## InMg4Pd2 [#194]
DFT (r2SCAN) results
Pd 4d orbital occupancy per atom: 9.7
centre of gravity of the occupied Pd 4d states with respect to the Fermi energy: -2.93 eV
In 5s orbital occupancy per atom: 1.6
centre of gravity of the occupied In 5s states with respect to the Fermi energy: -5.70 eV
In 5p orbital occupancy per atom: 3.5
centre of gravity of the occupied In 5p states with respect to the Fermi energy: -2.48 eV

## La3Se8Y5 [#166]
r²SCAN+rVV10 results
La 5d orbital occupancy per atom: 2.2
La 4f orbital occupancy per atom: 0.2
centre of gravity of the occupied La 4f states with respect to the Fermi energy: -2.25 eV
Y 4d orbital occupancy per atom: 2.1
Se 4p orbital occupancy per atom: 4.5
centre of gravity of the occupied Se 4p states with respect to the Fermi energy: -4.97 eV

## LaRhSi2 [Cmcm]
DFT (r2SCAN) results
Si 3p orbital occupancy per atom: 2.8
centre of gravity of the occupied Si 3p states with respect to the Fermi energy: -3.20 eV

## Cl6Na3V [#5]
r²SCAN+U+rVV10 results
V 3d orbital occupancy per atom: 3.3
VBM-referenced center of mass of the occupied V 3d partial DOS: -1.80 eV
Cl 3p orbital occupancy per atom: 5.6
VBM-referenced center of mass of the occupied Cl 3p partial DOS: -2.17 eV